{"formula": "wurtzite AlSb(11-20) surface", "sg": "P6_3mc", "xc": "r2SCAN+rVV10", "specific surface energy [J m-2]": 0.69}